Computed values

The band of the antisymmetric C-H stretch of CH3 bonded to C (2 modes per cell) at the reacting site after the step O-H* + SiMe3(OEt) → O-SiMe2(OEt)* + CH4 on (101) surface of α-cristobalite SiO$_{2}$ with 4.9 Q³ silanols/nm² (1.6 nm² cell) was studied in rev-vdW-DF2 (remark: not checked against measurements; the product may have lower forms), where its IR intensity per cell from the dynamic dipole normal to the surface equals 11 km/mol.